DFT results

compound & space group & functional & result \\
\hline
Mg6Ga2Al & C2/m & r2SCAN meta-GGA & EFG V$_{zz}$ (Ga) 0.70 ×10²¹ V/m²; quadrupole asymmetry parameter for gallium 0.51; absolute value of eQV_zz/h at the gallium nucleus 2.90 MHz; highest Ga NQR frequency 1.51 MHz; EFG V$_{zz}$ (Al) -1.59 ×10²¹ V/m²; quadrupole asymmetry parameter for aluminum 0.27 \\
Mg$_{3}$NiRh$_{2}$ & Cmmm, #65 & r2SCAN meta-GGA & EFG V$_{zz}$ (Ni) 1.68 ×10²¹ V/m²; quadrupole asymmetry parameter for nickel 0.25; absolute value of eQV_zz/h at the nickel nucleus 6.57 MHz; highest Ni NQR frequency 3.32 MHz; EFG V$_{zz}$ (Rh) -1.14 ×10²¹ V/m²; quadrupole asymmetry parameter for rhodium 0.21 \\
Cu$_{6}$MgO$_{8}$ & Fm$\bar{3}$m, #225 & r2SCAN meta-GGA & EFG V$_{zz}$ (Cu) 2.00 ×10²¹ V/m²; quadrupole asymmetry parameter for copper 0.18; absolute value of eQV_zz/h at the copper nucleus 10.6 MHz; highest Cu NQR frequency 5.35 MHz; EFG V$_{zz}$ (Mg) 0.28 ×10²¹ V/m²; quadrupole asymmetry parameter for magnesium 0.35 \\
Tl$_{2}$InBr$_{3}$ & R$\bar{3}$c, #167 & r²SCAN+rVV10 & EFG V$_{zz}$ (Tl) -2.80 ×10²¹ V/m²; quadrupole asymmetry parameter for thallium 0.00; EFG V$_{zz}$ (In) -1.10 ×10²¹ V/m²; quadrupole asymmetry parameter for indium 0.00; absolute value of eQV_zz/h at the indium nucleus 20.5 MHz; highest In NQR frequency 3.42 MHz \\
K3Bi2NpS6 & C2/m & r²SCAN+rVV10 & EFG V$_{zz}$ (Bi) -3.23 ×10²¹ V/m²; quadrupole asymmetry parameter for bismuth 0.01; absolute value of eQV_zz/h at the bismuth nucleus 32.9 MHz; highest Bi NQR frequency 5.49 MHz \\
Cr6RuSi & Pm-3 & r2SCAN meta-GGA & EFG V$_{zz}$ (Cr) -2.92 ×10²¹ V/m²; quadrupole asymmetry parameter for chromium 0.19; absolute value of eQV_zz/h at the chromium nucleus 10.6 MHz; highest Cr NQR frequency 5.33 MHz; EFG V$_{zz}$ (Ru) 5.54 ×10²¹ V/m²; quadrupole asymmetry parameter for ruthenium 0.00 \\
Sr(BF$_{4}$)Br & Pmn2$_{1}$, #31 & r2SCAN meta-GGA & EFG V$_{zz}$ (Sr) -3.37 ×10²¹ V/m²; quadrupole asymmetry parameter for strontium 0.59; absolute value of eQV_zz/h at the strontium nucleus 24.8 MHz; highest Sr NQR frequency 4.02 MHz; EFG V$_{zz}$ (B) -0.22 ×10²¹ V/m²; quadrupole asymmetry parameter for boron 0.40 \\
MgInGa2 & Cmcm & r2SCAN meta-GGA & EFG V$_{zz}$ (Mg) -0.58 ×10²¹ V/m²; quadrupole asymmetry parameter for magnesium 1; absolute value of eQV_zz/h at the magnesium nucleus 2.78 MHz; highest Mg NQR frequency 0.737 MHz; EFG V$_{zz}$ (In) -3.22 ×10²¹ V/m²; quadrupole asymmetry parameter for indium 0.31 \\